Computed values

formula	symmetry	functional	g(EF) [per eV per atom]
Sc2Rh4Ir2B	I4/mmm	DFT (r2SCAN)	0.49
Ga₄Ni₅V	P4/mmm	DFT (r2SCAN)	0.51